DFT results

ordered MoP₀.₅As₁.₅ [Cm], Sn substitutional on P (SnP), 1 in 6 by GGA-PBEsol => DOS within ~0.4 eV of EF 0.360 states/eV per atom
Ni₃CoFe₂B₆ [Amm2], Pd substitutional on Ni (PdNi) (site 2 of 2), 1 in 6 by GGA-PBEsol => DOS within ~0.4 eV of EF 0.491 states/eV per atom, spin polarization near the Fermi level -12.65 %, total spin moment per cell 4.546 Bohr magnetons, maximum local spin moment 1.035 Bohr magnetons
ZrO₂ (zirconium(IV) oxide) [P4₂/nmc] by PBE0@PBE => computed min. direct gap 6.869 eV; vs measured: ZrO2 (tetragonal, P42/nmc): smallest direct gap = 5.87 eV (film, nanostructure, 5 nm layers in Al2O3 nanolaminate, Al2O3 absorption subtracted, optical transmission and reflection)
Ta5MoC6 [C2/m] by PET-OMat-S (machine-learned potential) => mean atomic volume 11.1 Å³/atom
SnCuAu₂ [P4mm], (110) face, 10.1 Å film by GGA-PBEsol => mean distance to the closest neighbouring atom 2.704 angstrom, film thickness measured between the outermost atomic centers 7.808 angstrom, smallest interatomic separation 2.660 angstrom
InAl2P2As [Imm2], Sn substituting for In, 1 in 5 by GGA-PBE (remark: doubtful: it includes the strain energy of another functional's geometry) => energy of substitution 1.16 eV
InAs (indium monoarsenide) [P3m1], neutral In vacancy defect (VIn), 36-atom cell by HSE06+D3(BJ) => maximum local spin moment 0.109 Bohr magnetons
InSc₂YN₄ [I4/mmm], Pb substitutional on Sc (PbSc), 1 in 8 by GGA-PBEsol (remark: doubtful: the moment doesn't fit the electron count, so bands are partly filled on this k-mesh) => total spin moment per cell 0.694 Bohr magnetons, maximum local spin moment 0.104 Bohr magnetons
ordered In₀.₅Ga₀.₅Se [P3̄m1], 2D form, 1 layer by PBE+D3(BJ) (remark: doubtful) => ionization energy 6.05 eV
TiS3, sheet by rev-vdW-DF2 => ionization energy 5.60 eV
ordered Sc₀.₅Ga₀.₅N [P3m1], neutral O at an interstitial site (Oᵢ), 36-atom cell, from the pure elements by GGA-PBE (remark: doubtful: it includes the strain energy of another functional's geometry) => energy of formation 0.11 eV
HgMg4ZnS4Se2 [Cm] by r²SCAN => electron band mass 0.24 m0